With HSE06 hybrid DFT, we obtain for a manganese atom occupying an aluminum lattice site in rhombohedral lanthanum aluminate (R-3c) (lowest-energy configuration for each charge state) (remark: not checked against measurements) a (0/−) thermodynamic transition level above the valence band edge of 3.58 eV.

Calculations on an adatom of W on free-standing monolayer WS2 (2H) under 4% biaxial tension with dielectric-dependent range-separated hybrid r²SCAN (remark: the adatom has sunk in, nearly as a split interstitial; the same atoms are lower as another defect; such values missed their lab check) yield a (+/0) thermodynamic transition level above the valence band edge of 0.36 eV, a (+/0) thermodynamic transition level below the conduction band edge of 1.54 eV, a (+1/0) charge transition level relative to the vacuum level of -5.80 eV, a (0/−) thermodynamic transition level above the valence band edge of 1.72 eV, a (0/−) thermodynamic transition level below the conduction band edge of 0.19 eV and a (0/-1) charge transition level relative to the vacuum level of -4.45 eV.

With HISS, we obtain for S on As's site next to a vacancy of As in zinc-blende GaAs (F-43m) (net spin 0 μB at charge 0 and 1 μB at charge -1) (remark: the same atoms are lower as another defect; it has rearranged away from the named sites; this method missed its lab check) a (0/−) thermodynamic transition level above the valence band edge of 0.90 eV and a (0/−) thermodynamic transition level below the conduction band edge of 0.81 eV.

With r²SCAN with HSE06 band edges, we obtain for Pd on La's site in cubic La2O3 (Ia-3) (on the 8a site with 6 O neighbours at a mean 2.45 Å) (remark: less sure for a partly filled d or f shell; r2SCAN misplaces the host's 4f levels; the host's gap may be too narrow) a (2+/+) thermodynamic transition level above the valence band edge of 0.62 eV and a (2+/+) thermodynamic transition level below the conduction band edge of 4.30 eV.

With DD-RSH-CAM, we obtain for a platinum atom occupying a lead lattice site in ordered PbZr0.5Ti0.5O3 (R3m) (Wyckoff 3a site, 9-fold coordinated by O, mean neighbour distance 2.77 Å) (remark: spin-orbit coupling matters here, and is left out; less sure for a partly filled d or f shell) a (4+/2+) thermodynamic transition level above the valence band edge of 0.37 eV, a (4+/2+) thermodynamic transition level below the conduction band edge of 4.04 eV, a (2+/0) thermodynamic transition level above the valence band edge of 1.12 eV and a (2+/0) thermodynamic transition level below the conduction band edge of 3.29 eV.

Calculations on a gadolinium atom occupying a cadmium lattice site in greenockite (cadmium sulfide) with HSE06 + a hydrogenic model with r²SCAN's band mass (remark: this method missed its lab check; 4f levels left out) yield a (+/0) thermodynamic transition level above the valence band edge of 2.20 eV and a (+/0) thermodynamic transition level below the conduction band edge of 0.03 eV.

With r²SCAN with HSE06 band edges, we obtain for a chromium atom occupying a zinc lattice site in ordered ZnSe0.25S0.75 (P-43m) (atomically ordered alloy) (remark: less sure for a partly filled d or f shell; the host's gap may be too narrow; this method missed its lab check) a (+/0) thermodynamic transition level above the valence band edge of 1.05 eV, a (+/0) thermodynamic transition level below the conduction band edge of 1.99 eV, a (0/−) thermodynamic transition level above the valence band edge of 2.34 eV and a (0/−) thermodynamic transition level below the conduction band edge of 0.69 eV.

Calculations on Mo-site Pb in free-standing 2H-MoS2 single layer with dielectric-dependent range-separated hybrid r²SCAN (remark: the same atoms are lower as another defect; such values missed their lab check) yield a (+/0) thermodynamic transition level above the valence band edge of 0.71 eV, a (+/0) thermodynamic transition level below the conduction band edge of 2.04 eV, a (+1/0) charge transition level relative to the vacuum level of -5.94 eV, a (0/−) thermodynamic transition level above the valence band edge of 1.55 eV, a (0/−) thermodynamic transition level below the conduction band edge of 1.21 eV and a (0/-1) charge transition level relative to the vacuum level of -5.11 eV.

Calculations on a vanadium atom occupying a magnesium lattice site in rock-salt magnesium oxide (total magnetization (μB): 1 for q = +2, 2 for q = +1) with r2SCAN meta-GGA (remark: this method missed its lab check) yield a (2+/+) thermodynamic transition level above the valence band edge of 1.36 eV and a (2+/+) thermodynamic transition level below the conduction band edge of 4.33 eV.

Calculations on Te on P's site in free-standing monolayer phosphorene with r²SCAN+rVV10+SOC (remark: depends on the cell's size; such values missed their lab check) yield a (0/−) thermodynamic transition level above the valence band edge of 1.15 eV, a (0/−) thermodynamic transition level below the conduction band edge of -0.12 eV and a (0/-1) charge transition level relative to the vacuum level of -4.05 eV.

Calculations on a rhodium atom occupying a gallium lattice site in cubic gallium antimonide with DD-RSH-CAM (remark: an unsure finite-size correction; spin-orbit coupling matters here, and is left out; less sure for a partly filled d or f shell; a lower state may be missing) yield a (0/−) thermodynamic transition level above the valence band edge of 0.49 eV and a (0/−) thermodynamic transition level below the conduction band edge of 0.52 eV.

Calculations on Ni on B's site in BN (F-43m) (net spin 3 μB at charge 0 and 2 μB at charge -1) with HSE06 hybrid DFT yield a (0/−) thermodynamic transition level above the valence band edge of 2.71 eV and a (0/−) thermodynamic transition level below the conduction band edge of 3.08 eV.

With r²SCAN with HSE06 band edges, we obtain for a bismuth atom occupying a titanium lattice site in tetragonal lead titanate (P4mm) (remark: spin-orbit coupling matters here, and is left out; the host's gap is unsure; this method missed its lab check) a (+/−) thermodynamic transition level above the valence band edge of 0.84 eV and a (+/−) thermodynamic transition level below the conduction band edge of 2.21 eV.

With r2SCAN meta-GGA, we obtain for a hafnium monovacancy in ordered Hf0.5Zr0.5O2 (Pc) (N↑ − N↓ equivalent to 0 μB at q = -2 and 1 μB at q = -3, higher-lying local minimum at q = -3) (remark: one charge is never the lowest (negative U); this method missed its lab check) a (2−/3−) thermodynamic transition level above the valence band edge of 1.20 eV and a (2−/3−) thermodynamic transition level below the conduction band edge of 3.27 eV.

Calculations on a hydrogen atom occupying a tellurium lattice site in cubic cadmium telluride with HSE06 hybrid DFT (remark: spin-orbit coupling matters here, and is left out; this method missed its lab check) yield a (+/−) thermodynamic transition level above the valence band edge of 1.38 eV and a (+/−) thermodynamic transition level below the conduction band edge of 0.19 eV.

With DD-r²SCAN, we obtain for the hydrogen interstitial in zinc-blende gallium phosphide (F-43m) (N↑ − N↓ equivalent to 0 μB at q = +1 and 1 μB at q = 0, higher-lying local minimum at q = +1) (remark: one charge is never the lowest (negative U)) a (+/0) thermodynamic transition level above the valence band edge of 1.15 eV and a (+/0) thermodynamic transition level below the conduction band edge of 1.20 eV.

Calculations on Hf on Si's site next to a vacancy of N in β-Si3N4 (P63/m) (on the N site with 3 Si neighbours at a mean 1.73 Å, net spin 1 μB at charge 0 and 0 μB at charge -1) with HISS (remark: this method missed its lab check) yield a (0/−) thermodynamic transition level above the valence band edge of 3.43 eV and a (0/−) thermodynamic transition level below the conduction band edge of 3.20 eV.

With r2SCAN meta-GGA, we obtain for a lanthanum atom occupying an aluminum lattice site complexed with an oxygen monovacancy in corundum (alumina) (N↑ − N↓ equivalent to 0 μB at q = +2 and 1 μB at q = +1, higher-lying local minimum at q = +1) (remark: this method missed its lab check) a (2+/+) thermodynamic transition level above the valence band edge of 3.55 eV and a (2+/+) thermodynamic transition level below the conduction band edge of 3.60 eV.

Calculations on the gold interstitial in 3C-silicon carbide (F-43m) with G₀W₀@r²SCAN + r²SCAN relaxation energies (remark: a lower state may be missing; spin-orbit coupling matters here, and is left out; less sure for a partly filled d or f shell; the guest may have taken a host atom's site; not converged with the cell's size; not checked against measurements) yield a (2+/+) thermodynamic transition level above the valence band edge of 0.71 eV.

With r²SCAN+rVV10 with HSE06 band edges, we obtain for Pb on Zn's site in ZnTe (F-43m) (remark: spin-orbit coupling matters here, and is left out; a charge may not be stable) a (2+/+) thermodynamic transition level above the valence band edge of 0.10 eV and a (2+/+) thermodynamic transition level below the conduction band edge of 2.22 eV.

Calculations on the oxygen interstitial in stibnite antimony trisulfide (Pnma) with r²SCAN+rVV10 with HSE06 band edges (remark: a lower state may be missing) yield a (4+/0) thermodynamic transition level above the valence band edge of 0.53 eV, a (4+/0) thermodynamic transition level below the conduction band edge of 1.30 eV, a (0/2−) thermodynamic transition level above the valence band edge of 0.68 eV and a (0/2−) thermodynamic transition level below the conduction band edge of 1.15 eV.

With r²SCAN with HSE06 band edges + a polaron self-interaction correction, we obtain for Ba on Zr's site in ZrSiO4 (I41/amd) (remark: may be too deep; the host's gap may be too narrow) a (−/2−) thermodynamic transition level above the valence band edge of 1.57 eV and a (−/2−) thermodynamic transition level below the conduction band edge of 4.87 eV.

Calculations on Pb on Al's site in Al8SbAs7 (F-43m) (an ordered alloy, on the 16e site with 4 As neighbours at a mean 2.48 Å) with G₀W₀@r²SCAN + r²SCAN relaxation energies (remark: spin-orbit coupling matters here, and is left out; a charge may not be stable; not converged with the cell's size; not checked against measurements) yield a (0/−) thermodynamic transition level above the valence band edge of 1.78 eV.

Calculations on a substitutional platinum dopant complexed with a substitutional selenium dopant in c-silicon (total magnetization (μB): 0 for q = +2, 1 for q = +1) with HSE06 hybrid DFT yield a (2+/+) thermodynamic transition level above the valence band edge of 0.29 eV and a (2+/+) thermodynamic transition level below the conduction band edge of 0.85 eV.

With r2SCAN meta-GGA, we obtain for a strontium atom occupying an aluminum lattice site in wurtzite aluminum nitride (total magnetization (μB): 2 for q = +1, 1 for q = 0) (remark: this method missed its lab check) a (+/0) thermodynamic transition level above the valence band edge of 0.29 eV and a (+/0) thermodynamic transition level below the conduction band edge of 4.62 eV.

Calculations on a single Mo impurity atom in densified SiO2 glass (mean of per-cell minimum-energy sites) with PBEsol on r²SCAN geometries (remark: not checked against measurements; the glass is a bond-switching model) yield a (3+/2+) thermodynamic transition level above the valence band edge of 1.25 eV.

Calculations on Hf on Zn's site in MgZnSe2 (P-4m2) (an ordered alloy) with r²SCAN+rVV10 with HSE06 band edges (remark: spin-orbit coupling matters here, and is left out; less sure for a partly filled d or f shell; the host's gap may be too narrow) yield a (2+/+) thermodynamic transition level above the valence band edge of 1.96 eV, a (2+/+) thermodynamic transition level below the conduction band edge of 0.98 eV, a (+/0) thermodynamic transition level above the valence band edge of 2.62 eV and a (+/0) thermodynamic transition level below the conduction band edge of 0.33 eV.

With HISS, we obtain for a phosphorus atom occupying an oxygen lattice site in B4 zinc oxide (total magnetization (μB): 1 for q = +4, 0 for q = +3) (remark: it has rearranged away from the named sites; one charge is never the lowest (negative U); the same atoms are lower as another defect; an unsure charge correction; this method missed its lab check) a (4+/3+) thermodynamic transition level above the valence band edge of 1.34 eV and a (4+/3+) thermodynamic transition level below the conduction band edge of 2.12 eV.

With r²SCAN+rVV10 with HSE06 band edges, we obtain for a tungsten atom occupying an aluminum lattice site in ordered Ga0.5Al0.5Sb (P-4m2) (atomically ordered alloy) (remark: spin-orbit coupling matters here, and is left out; less sure for a partly filled d or f shell; a charge may not be stable) a (0/−) thermodynamic transition level above the valence band edge of 1.03 eV and a (0/−) thermodynamic transition level below the conduction band edge of 0.06 eV.

Calculations on a cadmium atom occupying a tin lattice site in rutile tin dioxide (total magnetization (μB): 2 for q = 0, 1 for q = -1) with HSE06 hybrid DFT yield a (0/−) thermodynamic transition level above the valence band edge of 0.92 eV and a (0/−) thermodynamic transition level below the conduction band edge of 1.94 eV.

With r2SCAN meta-GGA, we obtain for a tellurium atom occupying an oxygen lattice site in cubic indium oxide (total magnetization (μB): 0 for q = +2, 1 for q = +1) (remark: one charge is never the lowest (negative U); this method missed its lab check) a (2+/+) thermodynamic transition level above the valence band edge of 1.52 eV and a (2+/+) thermodynamic transition level below the conduction band edge of 0.15 eV.

Calculations on a bromine atom occupying an arsenic lattice site in ordered AlSb0.5As0.5 (P-4m2) (atomically ordered alloy) with HSE06 hybrid DFT (remark: spin-orbit coupling matters here, and is left out; a less sure level; may be too deep) yield a (2+/+) thermodynamic transition level above the valence band edge of 1.14 eV and a (2+/+) thermodynamic transition level below the conduction band edge of 0.21 eV.